ZnNiFeV (F-43m) was studied in r²SCAN, where its largest local moment equals 2.13 μB, its net magnetization equals 0.00 T and its magnitude of the spin polarization at the Fermi level equals 0.0 %.
Fe4O5 (Cmcm) was studied in r²SCAN+U (remark: the magnetic order is undecided), where its largest local moment equals 3.89 μB.
BaCe2ThO6 (P-3m1) was studied in r²SCAN+U (remark: the magnetic order is undecided), where its largest local moment equals 0.91 μB, its net magnetization equals 0.14 T and its magnetic energy difference ΔE = E_other − EFM (lowest-energy other order) equals 0.0 meV per magnetic atom.
Within r²SCAN, MnVO4 (I41md) is found to have a largest local moment of 2.63 μB, a net magnetization of 0.82 T, a magnitude of the spin polarization at the Fermi level of 100 % and a magnetic energy difference ΔE = E_other − EFM (lowest-energy other order) of 17 meV per magnetic atom.
MnLi2H4 (Pbam) was studied in r²SCAN, where its largest local moment equals 3.42 μB, its net magnetization equals 0.00 T and its magnetic energy difference ΔE = E_other − EFM (lowest-energy other order) equals -31 meV per magnetic atom.
Within r²SCAN, Co3Ni (Fm-3m) is found to have a largest local moment of 2.10 μB, a net magnetization of 1.71 T, a magnitude of the spin polarization at the Fermi level of 66 % and a magnetic energy difference ΔE = E_other − EFM (lowest-energy other order) of 161 meV per magnetic atom.
BePtGd (Pnma) was studied in r²SCAN (remark: the magnetic order is undecided), where its largest local moment equals 7.11 μB, its net magnetization equals 1.63 T, its magnitude of the spin polarization at the Fermi level equals 19 % and its magnetic energy difference ΔE = E_other − EFM (lowest-energy other order) equals 1 meV per magnetic atom.
Ru3Ca2NaO9 (P-3c1) was studied in r²SCAN (remark: the magnetic order is undecided), where its largest local moment equals 1.30 μB, its net magnetization equals 0.48 T and its magnitude of the spin polarization at the Fermi level equals 100 %.
VFeO3 (P-1) was studied in r²SCAN+U, where its largest local moment equals 3.70 μB, its net magnetization equals 0.00 T and its magnetic energy difference ΔE = E_other − EFM (lowest-energy other order) equals -152 meV per magnetic atom. In the lab, VFeO3 (phase not stated) shows a saturation moment per atom of 0.03 μB (4.2 K, at 11 kG, weak net moment, vibrating coil magnetometer).
Within r²SCAN, SnNiGd2O6 (P2_1/c) is found to have a largest local moment of 6.86 μB, a net magnetization of 0.00 T and a magnetic energy difference ΔE = E_other − EFM (lowest-energy other order) of -2 meV per magnetic atom.
RhUC2 (Pmmn) was studied in r²SCAN, where its largest local moment equals 1.35 μB, its net magnetization equals 0.00 T, its magnitude of the spin polarization at the Fermi level equals 0.0 % and its magnetic energy difference ΔE = E_other − EFM (lowest-energy other order) equals -16 meV per magnetic atom.
Within r²SCAN+U, AlCoF6 (P-1) is found to have a largest local moment of 3.19 μB, a net magnetization of 0.00 T and a magnetic energy difference ΔE = E_other − EFM (lowest-energy other order) of -2 meV per magnetic atom.